Calculated properties

- trigonal SnZrSe₂Te₂ (space group P-3m1, No. 164), lattice fixed to that of ZrPtSe₂Te₂: r²SCAN+D3(BJ) mean NN distance 2.783 Å, mean Sn-site bond distance (CN = 6) 2.868 Å
- orthorhombic Sn₃CuAgAu₇ (space group Imm2, No. 44), -2.4% [010] uniaxial strain: DFT-r2SCAN average DOS within approximately ±0.4 eV of the Fermi level 0.306 states/eV per atom, energy difference ΔE with respect to the unstrained lattice 1.363 meV atom⁻¹, uniaxial stress (+ tensile, − compressive) -0.912 GPa
- KGeVCl6 (space group C2), spins 90° spiral: DFT-PBEsol net magnetic moment μ 0.00 Bohr magnetons per atom
- K2NiF4-type Ca₂GeO₄, ε_biax = +1.5% in the (100) plane: HSE06+BSE reflectance R at λ = 589 nm 11.56 %, refractive index n (λ = 589 nm) 2.030
- orthorhombic LaAs₂ (space group Cmmm, No. 65): DFT-PBEsol average DOS within approximately ±0.2 eV of the Fermi level 0.350 states/eV per atom
- monoclinic Ca₂GeS₄ (space group P2₁/m, No. 11), -1.2% [001] uniaxial strain: DFT-HSE06 calculated direct band gap 3.368 eV, energy difference ΔE with respect to the unstrained lattice 0.806 meV atom⁻¹, uniaxial stress (+ tensile, − compressive) -0.863 GPa
- orthorhombic SiGeO₄ (space group Cmmm, No. 65): HSE06@PBE calculated direct band gap 5.184 eV
- trigonal MoVSi₃C₅ (space group P3m1, No. 156): DFT-HSE06 calculated VBM–CBM gap 0.00 eV
- orthorhombic TiMg₂SiN₄ (space group Pmn2₁, No. 31): DFT-HSE06 unit-cell parameter a 6.364 Å, lattice parameter b 5.683 Å, lattice parameter c 5.044 Å, ρ 3.288 g/cm3, mean NN distance 1.840 Å
- rhombohedral Zn₂Hg₃Te₅ (space group R3m, No. 160): DFT-HSE06 calculated direct band gap 0.456 eV
- tetragonal Cu₂Pt₃Mo (space group P4/mmm, No. 123): DFT-HSE06 calculated VBM–CBM gap 0.00 eV
- orthorhombic In₂NiCu₃Au₂ (space group Amm2, No. 38): MACE-MPA-0 (machine-learned potential) bulk modulus B 108 GPa